Computed values

At the r²SCAN level, an In atom (bonded to 6 O; 3.92 Å from the defect) at interstitial H (charge -1; as H on metal; nearest metals Zn at 1.9 Å, Ga at 2.0 Å, In at 2.1 Å, In at 3.1 Å and In at 3.1 Å) in amorphous In-Ga-Zn oxide (In:Ga:Zn = 10:1:1) (remark: such values missed their lab check, which had only other elements; a learned potential made the glass; usually not the lowest form at this charge) shows a QCC C_Q for In-115 of -151 MHz and a quadrupolar asymmetry of 0.29.